First-principles data

Crystal & Space group & Case & Method & Computed smallest direct gap [eV] & observed \\
\hline
BiSbS3 & - & sheet, +1.6% biaxial strain in its plane & HSE06@PBE & 1.739 & - \\
InCl$_{3}$ & - & freestanding sheet, on the lattice of InBr3 & BLYP & 2.722 & - \\
zinc-blende AlSb & - & +1.6% biaxial strain in the (001) plane, other dimensions held & PBE0@PBE & 2.540 & unstrained AlSb (F-43m): smallest direct gap = 2.27 eV (300 K) \\
HfZrO$_{4}$ & P-4m2 & +3% biaxial strain in the (100) plane, other dimensions held & PBEsol & 4.211 & - \\
ScAlN$_{2}$ & P4/mmm & +2% uniaxial strain along [100], other dimensions held & GW (G₀W₀@PBE) & 1.715 & - \\
LuOCl & P4/nmm & - & HSE06 & 5.995 & - \\
Cl2CsNa & Cmcm & - & PBEsol & 4.700 & - \\
SnBi$_{4}$Te$_{7}$ & P-3m1 & -1.5% biaxial strain in the (0001) plane & LDA & 0.270 & - \\